{"formula": "HfLa2N2Se2", "sg": "I4/mmm", "case": "hole-type charge carriers", "xc": "HSE06 + spin-orbit coupling", "maximum S²σ/τ at 300 K [×10¹⁰ W/(m K² s)]": 4.5, "maximum S²σ/τ at 600 K [×10¹⁰ W/(m K² s)]": 13, "maximum S²σ/τ at 900 K [×10¹⁰ W/(m K² s)]": 24}
{"formula": "Ba3S4Sr", "sg": "Cmmm", "case": "n-type conduction", "xc": "r2SCAN + spin-orbit coupling", "maximum S²σ/τ at 300 K [×10¹⁰ W/(m K² s)]": 10, "maximum S²σ/τ at 600 K [×10¹⁰ W/(m K² s)]": 29, "maximum S²σ/τ at 900 K [×10¹⁰ W/(m K² s)]": 53}
{"formula": "Be4SeTe3", "sg": "P-4m2", "case": "n-type conduction", "xc": "HSE06 + spin-orbit coupling", "maximum PF/τ at 300 K with a Seebeck coefficient of at least 100 μV/K in magnitude [×10¹⁰ W/(m K² s)]": 6.0, "maximum PF/τ at 900 K with a Seebeck coefficient of at least 100 μV/K in magnitude [×10¹⁰ W/(m K² s)]": 42}
{"formula": "CsNbO8P2", "sg": "C2/m", "case": "n-type conduction", "xc": "HSE06 + spin-orbit coupling", "maximum S²σ/τ at 300 K [×10¹⁰ W/(m K² s)]": 10, "maximum S²σ/τ at 600 K [×10¹⁰ W/(m K² s)]": 23, "maximum S²σ/τ at 900 K [×10¹⁰ W/(m K² s)]": 31}